DFT results

Cr4Mg2CAs (P-3m1); GGA-PBEsol; magnetic moment: 0.06 μ_B/atom
MnFe2 (Fmmm), (001) in-plane biaxial strain of +1.6%; LDA (VWN); magnetic moment: 1.62 μ_B/atom
CsCl-type CoSi (Pm-3m), +1.6% strain along [001], no Poisson relaxation; rSCAN; magnetic moment: 0.46 μ_B/atom
Mn3Ge (Pm-3m), up-up-down spin configuration; r2SCAN+SOC; magnetic moment: 0.36 μ_B/atom [experimental value: Mn3Ge (D0_22, I4/mmm): saturation moment per atom 0.23 μB (298 K, composition Mn3.4Ge)]